LuGdO4 (#8) | TM | hole eff. mass (directional harmonic avg.) 2.215 m_0 | maximum local spin moment 6.747 Bohr magnetons
Na2Al2PoTe3 (#42) | vdW-DF-C09 (remark: doubtful) | hole eff. mass (directional harmonic avg.) 0.434 m_0
Na2Ta2SeS3 (P3m1) | SCAN+rVV10 | hole eff. mass (directional harmonic avg.) 0.622 m_0
Cs2SiCl5I (#107) | PBEsol | hole eff. mass (directional harmonic avg.) 1.033 m_0 | Hill-averaged shear modulus G_H 6.11 GPa | isotropic Young's modulus in the Voigt–Reuss–Hill (VRH) scheme 15.37 GPa | elastic modulus C11 21.93 GPa | elastic modulus C12 5.79 GPa
PbLaZnNbO6 (#146) | PBEsol | hole eff. mass (directional harmonic avg.) 2.191 m_0 | Hill-averaged shear modulus G_H 46.77 GPa | isotropic Young's modulus in the Voigt–Reuss–Hill (VRH) scheme 124.2 GPa | Poisson's ratio (Voigt–Reuss–Hill average) 0.328 | longitudinal wave velocity of the polycrystalline aggregate 4.856 km/s
K2NaH2F (#63) | HSE06 | hole eff. mass (directional harmonic avg.) 2.606 m_0
Ba2HFI2 (P-4m2) | optB88-vdW (remark: doubtful) | hole eff. mass (directional harmonic avg.) 2.056 m_0
Al4NP2As (#115) | LAK (remark: doubtful) | hole eff. mass (directional harmonic avg.) 0.383 m_0
BeCd2Se3 (#9) | r2SCAN+D4 | hole eff. mass (directional harmonic avg.) 0.416 m_0
SrGeTe2 (#166) | WC | hole eff. mass (directional harmonic avg.) 0.517 m_0
HfSn2GeO8 (#10) | r2SCAN | hole eff. mass (directional harmonic avg.) 1.633 m_0
HgSc2SeTe3 (#1) | optPBE-vdW | hole eff. mass (directional harmonic avg.) 1.668 m_0
Al4N3P (Pm) | vdW-DF-cx | hole eff. mass (directional harmonic avg.) 0.390 m_0
AgCdCl3 (#12) | PBEsol (remark: doubtful) | hole eff. mass (directional harmonic avg.) 1.935 m_0
MgPb2Se3 (P-3m1) | PBEsol (remark: doubtful: the gap is so narrow that the bands may be inverted) | hole eff. mass (directional harmonic avg.) 0.163 m_0
CdMg2STe2 (#21) | r2SCAN | hole eff. mass (directional harmonic avg.) 0.484 m_0
Rb2YScSeS3 (#6) | r2SCAN | hole eff. mass (directional harmonic avg.) 0.539 m_0 | maximum zone-centre phonon frequency ω_max of the modelled cell 290.3 cm^-1 | mixing energy relative to Rb2YScSe4 and Rb2YScS4 in the P2/m structure 1.611 meV atom⁻¹
PbCd2Te3 (#44) | r2SCAN (remark: doubtful) | hole eff. mass (directional harmonic avg.) 0.510 m_0
BaPbNb2N2O4 (#107) | TM | hole eff. mass (directional harmonic avg.) 0.632 m_0
GePb2SiC3Sn (#1) | HSE06 | hole eff. mass (directional harmonic avg.) 0.230 m_0 | mixing energy relative to GeSi3C3Sn and GePb3C3Sn in the Cm structure -2.395 meV atom⁻¹
InGa4AlAs6 (#156) | r2SCAN | hole eff. mass (directional harmonic avg.) 0.190 m_0
P8Se3S (#8) | r2SCAN+rVV10 | hole eff. mass (directional harmonic avg.) 0.470 m_0 | mixing energy relative to P2Se and P2S in the P21/m structure 0.038 meV atom⁻¹
Li2ScBS4 (#82) | r2SCAN | hole eff. mass (directional harmonic avg.) 2.188 m_0
KC2O2 (C2/m) | PBEsol (remark: doubtful) | hole eff. mass (directional harmonic avg.) 4.166 m_0
Sr4SSe3 (Pmmm) | PBEsol | hole eff. mass (directional harmonic avg.) 0.426 m_0 | Hill-averaged shear modulus G_H 30.46 GPa | isotropic Young's modulus in the Voigt–Reuss–Hill (VRH) scheme 75.19 GPa | maximum zone-centre phonon frequency ω_max of the modelled cell 205.3 cm^-1 | Poisson's ratio (Voigt–Reuss–Hill average) 0.234 | longitudinal wave velocity of the polycrystalline aggregate 4.446 km/s
CdZnHg2STe3 (Amm2) | HSE06 | hole eff. mass (directional harmonic avg.) 0.142 m_0 | mixing energy relative to CdHg3STe3 and CdZn3STe3 in the Amm2 structure 0.852 meV atom⁻¹
In2Br4ICl (#8) | r2SCAN+rVV10 (remark: doubtful) | hole eff. mass (directional harmonic avg.) 2.272 m_0
GaSbO4 (P21/c) | mTASK | hole eff. mass (directional harmonic avg.) 1.404 m_0
Ga4C3 (R-3m) | r2SCAN | hole eff. mass (directional harmonic avg.) 0.365 m_0
MgZn4Te5 (I-4) | HLE16 | hole eff. mass (directional harmonic avg.) 0.372 m_0
ScInN2 (#129) | M06-SX (remark: doubtful) | hole eff. mass (directional harmonic avg.) 0.471 m_0
In2Sb2S3Se3 (#160) | r2SCAN | hole eff. mass (directional harmonic avg.) 0.848 m_0